Calculated properties

- ordered W₀.₅Mo₀.₅S₂, 2D sheet: r2SCAN VBM depth below vacuum 5.99 eV
- ordered ZrPCl₀.₅Br₀.₅, 2D sheet: optB88-vdW (remark: doubtful) VBM depth below vacuum 4.31 eV
- ordered Hg₀.₅Cd₀.₅Cl₂, 2D sheet: vdW-DF VBM depth below vacuum 7.83 eV
- MoSe₂ (molybdenum diselenide), 2D sheet, with the lattice vectors of MoS₂: LDA VBM depth below vacuum 5.42 eV
- ordered SnSe₀.₅S₀.₅, 2D sheet: LDA VBM depth below vacuum 4.48 eV
- MoS₂ (molybdenum disulphide), 2D sheet: LDA VBM depth below vacuum 6.04 eV
- SnO (stannous oxide), 2D sheet: PBE+D3(BJ) VBM depth below vacuum 5.38 eV
- Hf₂TiS₃Se₃, 2D sheet, with the lattice vectors of Hf₂ZrS₃Se₃: LDA VBM depth below vacuum 5.80 eV
- MgCaCl₄, 2D sheet: PBE VBM depth below vacuum 8.21 eV
- Hf₂ZrS₄Se₂, 2D sheet, +3.2% uniaxial strain along the shortest lattice vector, other dimensions fixed: r2SCAN VBM depth below vacuum 6.50 eV
- GeSc2Te4, sheet: PBEsol VBM depth below vacuum 5.30 eV
- ScSbSeTe₂, 2D sheet, isotropic in-plane strain of +2%: LDA (remark: doubtful) VBM depth below vacuum 5.32 eV
- MoSeTe, sheet: LDA (remark: doubtful) VBM depth below vacuum 4.39 eV
- Bi₂Te₃ (bismuth(III) telluride), 2D sheet: LDA VBM depth below vacuum 5.51 eV
- As₂Te₃ (arsenic tritelluride), 2D sheet: rSCAN VBM depth below vacuum 4.63 eV
- MoSSe, sheet: LDA (remark: doubtful) VBM depth below vacuum 5.72 eV